bare monoclinic HfO2(001), ordered monolayer of the thiol C2H6S (R-SH → RS* + H*, R = ethyl, H* on a surface anion) by optB88-vdW on rev-vdW-DF2 geometries (remark: this kind of calculation missed its lab check) => packing density with the lowest energy per molecule (out of 2.53 and 3.79) 2.53 molecules/nm²
clean copper (100) surface, ordered monolayer of the sulfonic acid C18H38O3S (R-SO3H → RSO3* + ½ H2, R = octadecyl) by rev-vdW-DF2 (remark: this kind of calculation missed its lab check) => packing density with the lowest energy per molecule (out of 3.94, 4.51 and 5.26) 4.51 molecules/nm²
bare α-Al2O3(0001), ordered monolayer of the phosphonic acid C11H25O4P (R-PO(OH)2 → RPO3H* + H*, R = 11-hydroxyundecyl, H* on a surface anion) by optB88-vdW on rev-vdW-DF2 geometries (remark: this kind of calculation missed its lab check; at one density or more, protons moved, so the layer isn't quite the equation's product; at one density or more, includes a rearrangement of the surface) => packing density with the lowest energy per molecule (out of 2.56, 3.41 and 5.11) 2.56 molecules/nm²